bilayer of MoSSe (S-Mo-Se from the bottom) on MoSSe (Se-Mo-S from the bottom) midway between AbA BcB and AbA CaC stacking, stacking listed bottom to top, anions in uppercase, symmetric dual-gate doping, electronic temperature 300 K, fixed atomic positions / rev-vdW-DF2 with spin-orbit coupling (remark: not checked against measurements) / F_el − F_el(AbA BcB) at 3×10¹³ electrons per cm²: 17.70 meV per unit cell